Computed values

Formula & Case & Method & Remark & log10[uptake rate on W(110) / uptake rate on Si3N4] at 150 °C & log10[uptake rate on W(110) / uptake rate on Si3N4] at 250 °C & log10[uptake rate on W(110) / uptake rate on Si3N4] at 350 °C \\
\hline
bare W(110) versus amorphous Si3N4 with surface densities of 4.3 nm⁻² NH2 and 4.3 nm⁻² NH & initial uptake of bis(cyclopentadienyl)dimethylhafnium after the inhibitor acetic acid (100 Pa; a layer with a one-molecule gap in each cell wherever it stays), precursor at 10 Pa & transition-state theory on r2SCAN+rVV10 (no better than guessing on published processes) & this method missed its lab check on sticking probabilities; first steps on ideal surfaces, not a film's selectivity; one patch of a glass that a learned potential made; the slab has a lower form; this approach missed its lab check on selectivity; uptake on Si3N4 may be too low; uptake on W(110) may be too low & -29.8 & -24.2 & -20.4 \\